DFT results

Compound & Space group & Case & Functional & Binding energy of the lowest singlet exciton by the Bethe-Salpeter equation [eV] & Height of the first bright exciton above the lowest singlet [meV] & Separation of the lowest singlet from the first that isn't dark [meV] & Total oscillator strength of the first bright exciton [per nm³] & Best-polarised oscillator strength of the first bright exciton [per nm³] & Height of the lowest singlet exciton above the lowest triplet [meV] \\
\hline
rhombohedral PbHfO$_{3}$ & R$\bar{3}$ & gap: HSE06 & the Bethe-Salpeter equation (on r2SCAN's bands) & 0.686 & 0.000 & 0.000 & 6.22 & 9.3 & 374.7 \\